Simulation summary

Al2O3 on As-terminated In0.5Ga0.5As(001), In atom (bonded to 1 O at 2.25 Å and 3 As at 2.59 to 2.65 Å; bonded to the added O; 5.5 Å into the In0.5Ga0.5As from the interface) at O on As's site with added H (charge 0; 4.4 Å into the In0.5Ga0.5As from the interface) in a stack by PBEsol ΔSCF on HSE06 geometries (remark: atoms' shifts narrowly missed their lab check; one small model of the interface; the alloy is an ordered stand-in) → In 3d BE shift (reference: mean line position inside defect-free In0.5Ga0.5As) 0.29 eV, initial-state component of the In 3d binding-energy shift, referenced to the average peak position inside the pristine In0.5Ga0.5As 0.17 eV, core-hole screening term in the indium 3d photoemission shift from the mean line inside the In0.5Ga0.5As before the defect is introduced 0.12 eV
amorphous InGaZnO4, In atom (with a share of the trapped electrons; neighbours O at 2.10, 2.17, 2.31 and 2.33 Å; nearest metal Zn at 2.57 Å; 1.66 Å from the defect) at an O vacancy (charge 0; the missing O was bonded to 3 In and 1 Zn; nearest metals In at 1.7 Å, Zn at 1.7 Å, In at 2.3 Å, In at 2.6 Å and Ga at 3.6 Å) by r2SCAN ΔSCF (remark: not checked against measurements; a learned potential made the glass) → XPS chemical shift ΔEb of the In 3d level relative to its mean in the defect-free film -0.34 eV
amorphous In-Ga-Zn oxide (In:Ga:Zn = 10:1:1), In atom (neighbours O at 2.11, 2.21, 2.22, 2.34 and 2.46 Å; H at 1.84 Å; nearest metal In at 3.36 Å; 1.84 Å from the defect) at an O vacancy holding two H (charge 0; as two H on metals; the missing O was bonded to 3 In; nearest metals In at 1.7 Å, In at 2.3 Å, In at 2.3 Å, In at 3.1 Å and In at 3.6 Å) by HSE06 ΔSCF on r2SCAN geometries (remark: not checked against measurements; a learned potential made the glass) → XPS chemical shift ΔEb of the In 3d level relative to its mean in the defect-free film 0.30 eV
non-crystalline In–Ga–Zn oxide with [In]:[Ga]:[Zn] = 4:2:3, In atom (neighbours O at 2.09, 2.14, 2.16, 2.16, 2.29 and 2.33 Å; nearest metal Zn at 2.99 Å), defect-free, melt-quenched sample 3 by LAK ΔSCF on r2SCAN geometries (remark: not checked against measurements; a learned potential made the glass) → XPS chemical shift ΔEb of the In 3d level relative to its mean in the defect-free film -0.42 eV
amorphous In-Ga oxide (In:Ga = 3:1), In atom (with a share of the trapped electrons; neighbours O at 2.19, 2.20, 2.25, 2.27 and 2.29 Å; nearest metal In at 3.04 Å; 1.97 Å from the defect) at an O vacancy (charge 0; the missing O was bonded to 3 In; nearest metals In at 1.7 Å, In at 2.0 Å, In at 2.1 Å, In at 3.7 Å and In at 3.7 Å) by r2SCAN ΔSCF (remark: not checked against measurements; a learned potential made the glass; the structure isn't a minimum in HSE06; it may ionize in a larger cell) → XPS chemical shift ΔEb of the In 3d level relative to its mean in the defect-free film -0.33 eV
non-crystalline In–Ga–Zn oxide with [In]:[Ga]:[Zn] = 5:1:3, In atom (with a share of the trapped electrons; neighbours O at 2.13, 2.23, 2.29, 2.31 and 2.50 Å; nearest metal In at 2.98 Å; 1.99 Å from the defect) at an O vacancy (charge 0; the missing O was bonded to 2 In, 1 Ga and 1 Zn; nearest metals In at 1.6 Å, In at 2.0 Å, Zn at 2.5 Å, Ga at 2.8 Å and Zn at 3.6 Å) by LAK ΔSCF on r2SCAN geometries (remark: not checked against measurements; a learned potential made the glass) → XPS chemical shift ΔEb of the In 3d level relative to its mean in the defect-free film -0.09 eV
cubic In2O3, substitutional platinum on the indium site, charge +1, on the In site with 6 O at 2.18 Å, atom: In with 6 O at 2.12 to 2.22 Å, 3.8 Å from the defect by r2SCAN ΔSCF (remark: such values missed their lab check, which had only other elements) → ΔEB(In 3d) relative to the same site in the perfect lattice 0.35 eV, In 3d BE shift referenced to the mean over In sites in the pristine host 0.36 eV, In 3d BE shift due to initial-state effects, relative to the same lattice site in the pristine bulk 0.38 eV, final-state contribution to the In 3d core-level shift relative to the same site in the perfect crystal -0.03 eV
amorphous HfO2 on amorphous InGa3Zn2O8, In atom (bonded to 4 O at 2.09 to 2.36 Å and 1 In at 2.99 Å; 1.9 Å from the defect's centre; 3.5 Å into the amorphous InGa3Zn2O8 from the interface) at an O vacancy (charge 0; 4.1 Å into the amorphous InGa3Zn2O8 from the interface) in a stack by PBEsol ΔSCF on HSE06 geometries (remark: atoms' shifts narrowly missed their lab check; one small model of the interface; includes a wider rearrangement of the stack) → ΔBE (In 3d, same atom, with defect minus without) -0.28 eV, initial-state component of the In 3d CLS vs. the same atom in the defect-free cell 0.24 eV, core-hole screening contribution to the In 3d shift with respect to the same atom in the absence of the defect -0.52 eV
indium zinc oxide (amorphous, 1 In per 3 Zn), In atom (with a share of the trapped electrons; neighbours O at 2.08, 2.12, 2.22 and 2.33 Å; nearest metal In at 2.79 Å; 2.96 Å from the defect) at interstitial H (charge -1; as a hydroxyl; nearest metals Zn at 2.4 Å, Zn at 2.5 Å, Zn at 2.6 Å, Zn at 2.6 Å and Zn at 2.7 Å) by HSE06 ΔSCF on r2SCAN geometries (remark: not checked against measurements; a learned potential made the glass; it may ionize in a larger cell; metals trap two of the electrons, and in HSE06 such forms are almost never as stable as charge +1; without the cell's charged background, about 0.2 eV higher per unit of positive charge) → XPS chemical shift ΔEb of the In 3d level relative to its mean in the defect-free film -0.32 eV
wurtzite ZnO (P63mc), In on Zn's site next to a vacancy of O, charge +1, atom: In with 3 O at 2.13 to 2.15 Å, part of the defect by HSE06 ΔSCF on r2SCAN geometries (remark: such values missed their lab check, which had only other elements) → In 3d XPS chemical shift vs. In on the Zn site (q = +1) -0.40 eV
non-crystalline In–Ga–Zn oxide with [In]:[Ga]:[Zn] = 5:1:6, In atom (with a share of the trapped electrons; neighbours O at 2.10, 2.23, 2.31 and 2.47 Å; nearest metal Zn at 2.65 Å; 2.6 Å from the defect) at interstitial H (charge -1; as a hydroxyl; nearest metals Zn at 2.5 Å, In at 2.6 Å, In at 2.6 Å, Ga at 2.7 Å and Zn at 2.9 Å) by r2SCAN ΔSCF (remark: not checked against measurements; a learned potential made the glass; it may ionize in a larger cell; metals trap two of the electrons, and in HSE06 such forms are almost never as stable as charge +1; without the cell's charged background, about 0.2 eV higher per unit of positive charge) → XPS chemical shift ΔEb of the In 3d level relative to its mean in the defect-free film -0.59 eV
non-crystalline In–Ga–Zn oxide with [In]:[Ga]:[Zn] = 1:3:2, In atom (neighbours O at 2.05, 2.11, 2.19, 2.21, 2.27 and 2.39 Å; nearest metal Ga at 2.99 Å), defect-free, melt-quenched sample 2 by LAK ΔSCF on r2SCAN geometries (remark: not checked against measurements; a learned potential made the glass) → XPS chemical shift ΔEb of the In 3d level relative to its mean in the defect-free film -0.34 eV
amorphous HfO2 on amorphous In3GaZn2O8, In atom (bonded to 6 O at 2.10 to 2.30 Å; 2.4 Å into the amorphous In3GaZn2O8 from the interface) in a stack by PBEsol ΔSCF on HSE06 geometries (remark: atoms' shifts narrowly missed their lab check; one small model of the interface) → In 3d core-electron binding energy shift (ΔCEBE), with the a-In3GaZn2O8 interior average set to zero -0.13 eV, initial-state In 3d CLS (vs. a-In3GaZn2O8 interior average) -0.15 eV, core-hole screening contribution to the In 3d shift with respect to the average line in the interior of the amorphous In3GaZn2O8 0.02 eV
amorphous In-Ga-Zn oxide (In:Ga:Zn = 3:1:2), In atom (neighbours O at 2.11, 2.12, 2.12, 2.19, 2.30 and 2.33 Å; nearest metal Zn at 3.17 Å), defect-free, quenched sample 3 by HSE06 ΔSCF on r2SCAN geometries (remark: not checked against measurements; a learned potential made the glass) → XPS chemical shift ΔEb of the In 3d level relative to its mean in the defect-free film -0.35 eV
amorphous In-Ga-Zn oxide (In:Ga:Zn = 2:1:2), In atom (neighbours O at 2.10, 2.12, 2.20, 2.21, 2.24 and 2.35 Å; nearest metal In at 3.14 Å; 2.74 Å from the defect) at interstitial H (charge +1; as a hydroxyl; nearest metals In at 2.5 Å, Ga at 2.7 Å, In at 2.7 Å, In at 2.9 Å and Ga at 2.9 Å) by r2SCAN ΔSCF (remark: not checked against measurements; a learned potential made the glass; without the cell's charged background, about 0.2 eV higher per unit of positive charge) → XPS chemical shift ΔEb of the In 3d level relative to its mean in the defect-free film 0.22 eV
non-crystalline In–Ga–Zn oxide with [In]:[Ga]:[Zn] = 1:1:2, In atom (neighbours O at 2.08, 2.11, 2.13, 2.17, 2.21 and 2.27 Å; nearest metal Ga at 2.89 Å), defect-free, melt-quenched sample 1 by LAK ΔSCF on r2SCAN geometries (remark: not checked against measurements; a learned potential made the glass) → XPS chemical shift ΔEb of the In 3d level relative to its mean in the defect-free film -0.61 eV
non-crystalline In–Ga–Zn oxide with [In]:[Ga]:[Zn] = 3:1:1, In atom (neighbours O at 2.12, 2.13, 2.14, 2.17, 2.28 and 2.32 Å; nearest metal In at 3.05 Å; 2.68 Å from the defect) at interstitial H (charge +1; as a hydroxyl; nearest metals In at 2.6 Å, Zn at 2.7 Å, In at 2.7 Å, Ga at 2.7 Å and In at 2.8 Å) by LAK ΔSCF on r2SCAN geometries (remark: not checked against measurements; a learned potential made the glass; without the cell's charged background, about 0.2 eV higher per unit of positive charge) → XPS chemical shift ΔEb of the In 3d level relative to its mean in the defect-free film 0.28 eV
non-crystalline In–Ga–Zn oxide with [In]:[Ga]:[Zn] = 1:1:4, In atom (with a share of the trapped electrons; neighbours O at 2.10, 2.11, 2.13 and 2.25 Å; nearest metal Zn at 2.63 Å; 2.04 Å from the defect) at an O vacancy holding one H (charge -1; as H on metal; the missing O was bonded to 1 In and 3 Zn; nearest metals Zn at 1.6 Å, Zn at 1.8 Å, In at 2.0 Å, Zn at 2.1 Å and Zn at 3.5 Å) by LAK ΔSCF on r2SCAN geometries (remark: not checked against measurements; a learned potential made the glass; it may ionize in a larger cell; metals trap two of the electrons, and in HSE06 such forms are almost never as stable as charge +1; without the cell's charged background, about 0.2 eV higher per unit of positive charge) → XPS chemical shift ΔEb of the In 3d level relative to its mean in the defect-free film -0.67 eV
indium zinc oxide (amorphous, 2 In per 1 Zn), In atom (neighbours O at 2.02, 2.08, 2.16 and 2.18 Å; H at 1.85 Å; nearest metal In at 3.17 Å; 1.85 Å from the defect) at an O vacancy holding one H (charge -1; as H on metal; the missing O was bonded to 3 In; nearest metals In at 1.5 Å, In at 2.1 Å, In at 2.4 Å, Zn at 2.4 Å and In at 3.6 Å) by HSE06 ΔSCF on r2SCAN geometries (remark: not checked against measurements; a learned potential made the glass; it may ionize in a larger cell; metals trap two of the electrons, and in HSE06 such forms are almost never as stable as charge +1; includes a lasting rearrangement of the glass; without the cell's charged background, about 0.2 eV higher per unit of positive charge) → XPS chemical shift ΔEb of the In 3d level relative to its mean in the defect-free film -0.13 eV
CuAu-I ordered InGaAs2 (P-4m2), S on As's site, In and Ga in alternate (001) planes (the real alloy is mostly random), charge +1, atom: In with 3 As at 2.61 to 2.62 Å and 1 S at 2.66 Å, 2.7 Å from the defect by r2SCAN ΔSCF (remark: such values missed their lab check, which had only other elements; one k-point can split like atoms by about 0.3 eV) → In 3d binding energy shift with respect to the pristine bulk 0.56 eV, initial-state In 3d binding-energy shift with respect to the pristine crystal 0.50 eV, final-state contribution to the In 3d core-level shift relative to the perfect crystal 0.06 eV
non-crystalline In–Ga–Zn oxide with [In]:[Ga]:[Zn] = 3:2:1, In atom (neighbours O at 2.14, 2.16, 2.17 and 2.27 Å; H at 1.79 Å; nearest metal Ga at 2.98 Å; 1.79 Å from the defect) at an O vacancy holding two H (charge +2; as one H on metal and a hydroxyl; the missing O was bonded to 2 In and 1 Zn; nearest metals In at 1.9 Å, Zn at 2.3 Å, In at 2.6 Å, Ga at 2.9 Å and Ga at 3.3 Å) by LAK ΔSCF on r2SCAN geometries (remark: not checked against measurements; a learned potential made the glass; without the cell's charged background, about 0.2 eV higher per unit of positive charge) → XPS chemical shift ΔEb of the In 3d level relative to its mean in the defect-free film 0.59 eV
non-crystalline In–Ga–Zn oxide with [In]:[Ga]:[Zn] = 4:1:1, In atom (with a share of the trapped electrons; neighbours O at 2.12, 2.16, 2.21 and 2.24 Å; nearest metal Ga at 2.77 Å; 2.04 Å from the defect) at an O vacancy (charge 0; the missing O was bonded to 2 In, 1 Ga and 1 Zn; nearest metals Ga at 1.3 Å, In at 2.0 Å, In at 2.4 Å, Zn at 2.5 Å and In at 3.5 Å) by r2SCAN ΔSCF (remark: not checked against measurements; a learned potential made the glass) → XPS chemical shift ΔEb of the In 3d level relative to its mean in the defect-free film -0.35 eV
amorphous In-Zn oxide (In:Zn = 1:1), nearest metal to an H on metal at an O vacancy holding two H (charge 0) by r2SCAN ΔSCF (remark: not checked against measurements; a learned potential made the glass; most sites include a lasting rearrangement of the glass) → mean In 3d core-level binding-energy shift over 5 In sites (relative to the In mean in the defect-free film) 0.04 eV, In 3d binding energy minus its mean value in the defect-free film (minimum over 5 In sites) -0.09 eV, Eb(In 3d, highest of 5 In sites) − Eb(In 3d, defect-free film mean) 0.18 eV, site-to-site variation (1σ) in the In 3d core-level shift across the 5 sites where the atom in question is In 0.11 eV
indium gallium oxide (amorphous, 1 In per 2 Ga), In atom (with a share of the trapped electrons; neighbours O at 2.11, 2.14 and 2.20 Å; nearest metal Ga at 2.69 Å; 3.51 Å from the defect) at interstitial H (charge -1; as a hydroxyl; nearest metals Ga at 2.5 Å, In at 2.6 Å, Ga at 2.6 Å, In at 2.8 Å and Ga at 2.9 Å) by r2SCAN ΔSCF (remark: not checked against measurements; a learned potential made the glass; metals trap two of the electrons, and in HSE06 such forms are almost never as stable as charge +1; includes a lasting rearrangement of the glass; without the cell's charged background, about 0.2 eV higher per unit of positive charge) → XPS chemical shift ΔEb of the In 3d level relative to its mean in the defect-free film -0.05 eV